First-principles data

crystal; space group; system; method; κph [W/m-K]; lattice thermal conductivity κ_pure of isotopically pure material [W/m-K]; lattice thermal conductivity of a polycrystal with 100 nm grains [W/m-K]; phonon thermal diffusivity Dph [mm²/s]; CV [MJ/(m³ K)]; heat-capacity-weighted anharmonic phonon linewidth as a percentage of frequency
As6 Sn2 Sr5; Pbam, No. 55; calculated at 600 K; r²SCAN+rVV10; 1.0; 1.0; 0.85; 0.70; 1.43; 3.5